{"formula": "β-Si3N4(0001) with 6.0 NH2 and 6.0 NH per nm²", "case": "reaction N-H* + GeH4 → N-GeH3* + H2 (first ligand exchange), 1.50 nm² cell", "xc": "r2SCAN+rVV10", "remark": "not checked against measurements", "adsorption energy before reaction (negative if bound) [eV]": -0.24, "reaction energy (from the separated reactants to the separated products) [eV]": 0.00, "reaction energy (from the separated reactants to the adsorbed products, before desorption) [eV]": -0.06, "desorption energy of the gaseous product [eV]": 0.06}
{"formula": "hydroxylated wurtzite ZnO(0001), with 5.6 bridging OH per nm²", "case": "reaction O-H* + Ta(NMe2)5 → O-Ta(NMe2)4* + HNMe2 (first ligand exchange), 1.08 nm² cell", "xc": "r2SCAN+rVV10", "remark": "not checked against measurements; the polar slab has an unscreened field", "adsorption energy before reaction (negative if bound) [eV]": -1.62, "reaction energy (from the separated reactants to the separated products) [eV]": -0.37, "reaction energy (from the separated reactants to the separated products, at the best site found) [eV]": -2.59, "reaction energy (from the separated reactants to the adsorbed products, before desorption) [eV]": -1.43, "desorption energy of the gaseous product [eV]": 1.06}
{"formula": "F/Si(110) at a coverage of one F on every top-layer Si atom", "case": "etch step F2(g) → F (on the site's own Si and its neighbour Si) + F (on the site's own Si), with the surface's Si-Si parted (the first reaction of F2 near the Si-Si back bond of (*Si)(*SiF)SiF2; once the site has reacted with 1 F2), cell area 1.25 nm²", "xc": "HSE06-D3(BJ)//r2SCAN+rVV10", "remark": "not checked against measurements", "adsorption energy before reaction (negative if bound) [eV]": -0.05, "reaction energy (from the separated reactants to the product) [eV]": -6.92}
{"formula": "α-cristobalite SiO2(101) with 4.9 single silanols per nm²", "case": "reaction O-H* + InEt3 → O-InEt2* + C2H6 (first ligand exchange), 1.63 nm² cell", "xc": "HSE06-D3(BJ)//r2SCAN+rVV10 with a ωB97M-V cluster correction", "remark": "not checked against measurements", "adsorption energy before reaction (negative if bound) [eV]": -1.09, "reaction energy (from the separated reactants to the separated products) [eV]": -2.10, "reaction energy (from the separated reactants to the adsorbed products, before desorption) [eV]": -2.40, "desorption energy of the gaseous product [eV]": 0.30}
{"formula": "(110)-oriented MgF2 surface", "case": "ligand transfer F* + TiCl4 → Cl* + TiFCl3, which hands Cl to a top Mg atom (originally bonded to 5 F), 1.58 nm² supercell", "xc": "RPBE//r2SCAN+rVV10", "remark": "not checked against measurements", "adsorption energy before reaction (negative if bound) [eV]": 0.17}
{"formula": "fluorinated α-Al2O3(0001), with 15.3 F per nm²", "case": "ligand transfer F* + Al(C2H5)3 → C2H5* + AlF(C2H5)2, which hands C2H5 to a top Al atom (originally bonded to 3 O and 3 F), 1.37 nm² cell", "xc": "r2SCAN+rVV10", "remark": "not checked against measurements", "adsorption energy before reaction (negative if bound) [eV]": -0.56, "reaction energy (from the separated reactants to the separated products, in the surface's lowest form found) [eV]": 1.01}
{"formula": "H/Ge(110) at a coverage of one H on every top-layer Ge atom", "case": "etch step (*Ge)(*GeH)2Ge• + CH3F(g) → (*Ge)(*GeH)2GeF + CH3(g) (the dangling bond taking F from CH3F), cell area 1.36 nm²", "xc": "r2SCAN+rVV10", "remark": "not checked against measurements", "adsorption energy before reaction (negative if bound) [eV]": -0.18, "reaction energy (from the separated reactants to the separated products) [eV]": -0.11, "reaction energy (from the separated reactants to the adsorbed products, before desorption) [eV]": -0.23, "desorption energy of the gaseous product [eV]": 0.12}
{"formula": "C(100)-(2×1):H diamond with one H per dimer C", "case": "etch step (*C)2(*CH)CH + HCl(g) → (*C)(*CH)CHCl + *CH (HCl breaking the C-C back bond), cell area 1.01 nm²", "xc": "RPBE//r2SCAN+rVV10", "remark": "not checked against measurements", "adsorption energy before reaction (negative if bound) [eV]": 0.07, "reaction energy (from the separated reactants to the product) [eV]": 4.03, "reaction energy (from the separated reactants to the product, at the best site found) [eV]": 3.85}